Simulation summary

formula; symmetry; method; result
AlW4Se8; F-43m; HSE; calculated E_g^dir 0.98 eV
La2SF4; P42/mnm; r²SCAN; "magnitude of the S quadrupole coupling constant 2.23 MHz; highest S NQR frequency 1.12 MHz; F-site V_zz -4.09 ×10²¹ V/m²; EFG asymmetry (F) 0.40"
Ca2SbS; R-3m; r2SCAN+rVV10; formation enthalpy -1.68 eV/atom
Co3Al; Fm-3m; r2SCAN + SOC; net spin magnetization 1.25 T
La2OsAgC; P4/mmm; r²SCAN; "hyperbolic window width 0.00 eV; average interband contribution to Im(ε) in the 800–2500 nm range 19"
K3Zn2Cl2F5; I4/mmm; r2SCAN + SOC; "spin splitting ΔE_VB 0.00 meV; linear-in-k valence-band spin-splitting parameter 0.00 eV Å; SOC-induced conduction-band spin splitting 0.00 meV; spin-splitting coefficient α_CB 0.00 eV Å"
K2YbHgF6; C2; r²SCAN; "size of the spin moment per ytterbium atom with spin-orbit interaction included 0.76 Bohr magnetons; size of the spin moment per mercury atom with spin-orbit interaction included 0.23 Bohr magnetons; net μ_spin (SOC) 0.08 μB per formula unit"
Ba2Sn; Pnma; r²SCAN; formation enthalpy -0.77 eV/atom